Computed values

Q: What does r2SCAN+rVV10 give for a substrate-free TiO₂ film (tetragonal rutile, P42/mnm) with (110) orientation and 6 layers of cations (2×1 cell, bare, doped with 1 Be for Ti and 1 O vacancy per 38 Å² cell, dopants in the second cation layer) (remark: not checked against measurements)?
A: The mean Be ECoN is 2.9, the average nearest-neighbor bond length of Be is 1.551 Å, the average Bader effective charge of Be is 1.73 e, the smallest separation between beryllium and a vacant oxygen site is 2.54 Å and the average change in the vectors between bonded atoms far from any dopant is 0.01 Å.